r²SCAN run on ullmannite nickel antimony sulfide, r2SCAN structure finished: specific Sharvin conductance, (001) plane = 0.271 ×10¹⁵ S/m², specific Sharvin conductance, (110) plane = 0.257 ×10¹⁵ S/m², specific Sharvin conductance, (111) plane = 0.257 ×10¹⁵ S/m²
LAK run on MgGa (I41/a), r2SCAN structure finished: specific Sharvin conductance, (001) plane = 0.386 ×10¹⁵ S/m², specific Sharvin conductance, (100) plane = 0.505 ×10¹⁵ S/m², specific Sharvin conductance, (110) plane = 0.507 ×10¹⁵ S/m², specific Sharvin conductance, (101) plane = 0.405 ×10¹⁵ S/m², specific Sharvin conductance, (111) plane = 0.417 ×10¹⁵ S/m²
r2SCAN + spin-orbit coupling run on Y2AlGe3 (Pnma), r2SCAN structure, axes b < a < c finished: specific Sharvin conductance, (111) plane = 0.266 ×10¹⁵ S/m²
RPBE run on Ni3Sb (Pmmn), with the a axis shorter than b (remark: not checked against measurements) finished: specific Sharvin conductance, (001) plane = 0.802 ×10¹⁵ S/m², specific Sharvin conductance, (100) plane = 0.928 ×10¹⁵ S/m², specific Sharvin conductance, (010) plane = 0.686 ×10¹⁵ S/m², specific Sharvin conductance, (110) plane = 0.867 ×10¹⁵ S/m², specific Sharvin conductance, (101) plane = 0.905 ×10¹⁵ S/m², specific Sharvin conductance, (011) plane = 0.738 ×10¹⁵ S/m²
r2SCAN + spin-orbit coupling run on BaPd2As2 (I4/mmm), r2SCAN structure finished: specific Sharvin conductance, (001) plane = 0.185 ×10¹⁵ S/m², specific Sharvin conductance, (100) plane = 0.411 ×10¹⁵ S/m², specific Sharvin conductance, (110) plane = 0.444 ×10¹⁵ S/m², specific Sharvin conductance, (101) plane = 0.408 ×10¹⁵ S/m², specific Sharvin conductance, (111) plane = 0.442 ×10¹⁵ S/m²
HSE run on platinum digermanide (PtGe2) (Pnnm), r2SCAN structure, axes c < a < b finished: specific Sharvin conductance, (001) plane = 0.414 ×10¹⁵ S/m², specific Sharvin conductance, (100) plane = 0.360 ×10¹⁵ S/m², specific Sharvin conductance, (010) plane = 0.495 ×10¹⁵ S/m², specific Sharvin conductance, (110) plane = 0.450 ×10¹⁵ S/m², specific Sharvin conductance, (101) plane = 0.409 ×10¹⁵ S/m², specific Sharvin conductance, (011) plane = 0.431 ×10¹⁵ S/m²
TASK run on copper disulfide (CuS2) (Pnnm) (remark: not checked against measurements) finished: specific Sharvin conductance, (111) plane = 0.614 ×10¹⁵ S/m², ballistic conductance per area, mean over all planes = 0.613 ×10¹⁵ S/m²
HSE run on YIr3B2 (P6/mmm), r2SCAN structure finished: specific Sharvin conductance, (0001) plane = 0.511 ×10¹⁵ S/m², specific Sharvin conductance, (10-10) plane = 0.320 ×10¹⁵ S/m², specific Sharvin conductance, (11-20) plane = 0.320 ×10¹⁵ S/m², specific Sharvin conductance, (10-11) plane = 0.473 ×10¹⁵ S/m²
r²SCAN run on ScNi2Si2 (I4/mmm), r2SCAN structure finished: specific Sharvin conductance, (001) plane = 0.981 ×10¹⁵ S/m², specific Sharvin conductance, (100) plane = 0.730 ×10¹⁵ S/m², specific Sharvin conductance, (110) plane = 0.689 ×10¹⁵ S/m², specific Sharvin conductance, (101) plane = 0.778 ×10¹⁵ S/m², specific Sharvin conductance, (111) plane = 0.719 ×10¹⁵ S/m²
LAK run on CrB-type ZrAl (remark: not checked against measurements) finished: specific Sharvin conductance, (111) plane = 0.698 ×10¹⁵ S/m², ballistic conductance per area, mean over all planes = 0.573 ×10¹⁵ S/m²
HSE run on Pd2Be (I4/mmm), r2SCAN structure finished: specific Sharvin conductance, (001) plane = 0.765 ×10¹⁵ S/m², specific Sharvin conductance, (100) plane = 0.839 ×10¹⁵ S/m², specific Sharvin conductance, (110) plane = 0.820 ×10¹⁵ S/m², specific Sharvin conductance, (101) plane = 0.817 ×10¹⁵ S/m², specific Sharvin conductance, (111) plane = 0.827 ×10¹⁵ S/m²
LAK run on Heusler LuNi2Sn (Fm-3m), r2SCAN structure finished: specific Sharvin conductance, (001) plane = 0.489 ×10¹⁵ S/m², specific Sharvin conductance, (110) plane = 0.546 ×10¹⁵ S/m², specific Sharvin conductance, (111) plane = 0.574 ×10¹⁵ S/m²
HSE run on Nb4CoP (P4/mcc), r2SCAN structure finished: specific Sharvin conductance, (001) plane = 0.231 ×10¹⁵ S/m², specific Sharvin conductance, (100) plane = 0.191 ×10¹⁵ S/m², specific Sharvin conductance, (110) plane = 0.199 ×10¹⁵ S/m², specific Sharvin conductance, (101) plane = 0.219 ×10¹⁵ S/m², specific Sharvin conductance, (111) plane = 0.215 ×10¹⁵ S/m²
r2SCAN + spin-orbit coupling run on cubic Laves phase LaNi2, r2SCAN structure finished: specific Sharvin conductance, (001) plane = 0.420 ×10¹⁵ S/m², specific Sharvin conductance, (110) plane = 0.475 ×10¹⁵ S/m², specific Sharvin conductance, (111) plane = 0.495 ×10¹⁵ S/m²
LAK run on Zr2Al (I4/mcm), r2SCAN structure finished: specific Sharvin conductance, (001) plane = 0.607 ×10¹⁵ S/m², specific Sharvin conductance, (100) plane = 0.467 ×10¹⁵ S/m², specific Sharvin conductance, (110) plane = 0.468 ×10¹⁵ S/m², specific Sharvin conductance, (101) plane = 0.619 ×10¹⁵ S/m², specific Sharvin conductance, (111) plane = 0.587 ×10¹⁵ S/m²
r2SCAN (VASP) run on fluorite-type cobalt disilicide (Fm-3m) (remark: not checked against measurements) finished: specific Sharvin conductance, (001) plane = 0.788 ×10¹⁵ S/m², specific Sharvin conductance, (110) plane = 0.800 ×10¹⁵ S/m², specific Sharvin conductance, (111) plane = 0.825 ×10¹⁵ S/m², ballistic conductance per area, mean over all planes = 0.803 ×10¹⁵ S/m²